DFT results

DFT (PBEsol) run on trigonal Nb2 O9 Sr3 Ti1 (P-3m1, #164), neutral niobium antisite on the strontium site (site 1 of 2), 30-atom supercell finished: density of states within about 0.4 eV of the Fermi energy = 0.309 states/eV per atom
DFT (PBE) run on monoclinic N5 Nb1 Ti4 (C2/m, #12), sulfur replacing nitrogen (next to 2 Nb and 4 Ti), site fraction 1/15 finished: density of states within about 0.4 eV of the Fermi energy = 0.445 states/eV per atom
DFT (r2SCAN) run on Y2BiO2 (I4/mmm), neutral O vacancy, 25-atom cell finished: density of states within about 0.4 eV of the Fermi energy = 0.226 states/eV per atom
rSCAN run on rhombohedral ordered PdSe₀.₇₅S₁.₂₅ (R3, #146) finished: density of states within about 0.4 eV of the Fermi energy = 0.565 states/eV per atom